Simulation summary

## Li2O (Fm-3m), on the r2SCAN structure
DD-RSH-CAM results
calculated band gap: 9.1 eV
lab value: band gap = 8.0 eV (single crystal)